Computed values

As4BeCdSn2(102) slab [I-42m] / r2SCAN+rVV10 / γ_surf: 0.80 J/m^2